Computed values

[GGA-PBEsol] tantalum(III) nitride (TaN) [P6̄m2, No. 187], randomly distributed substitutional O on N sites, defect-to-lattice-site ratio 5.9:100, corresponding to 12% of the nitrogen positions: shortest distance from O to the nearest O = 2.86 Å, shortest distance from O to the nearest N = 2.86 Å, shortest distance from O to the nearest Ta = 2.21 Å, shortest distance from N to the nearest N = 2.87 Å, shortest distance from N to the nearest Ta = 2.17 Å, shortest distance from Ta to the nearest Ta = 2.82 Å